According to HSE06, W on Ga's site near the interface of amorphous HfO2 on amorphous InGa3Zn2O8 (0.9 Å into the amorphous InGa3Zn2O8 from interface 2, at a site bonded to 4 O) (remark: one site in one model; this method missed its lab check) has an isotropic part of the 183W hyperfine tensor at the atom with the largest spin, charge state 0 of -56.9 MHz. According to HSE06+D3(BJ), the oxygen interstitial (O_i) in the vicinity of the monolayer WSe2/a-HfO2 interface (0.2 Å into the monolayer WSe2 from interface 1, bonded to 1 Hf + 1 Se at charge 0, bonded to 3 Hf at charge -2) (remark: one site in one model; this method missed its lab check) has an isotropic part of the 183W hyperfine tensor at the atom with the largest spin, charge state -1 of 109.3 MHz.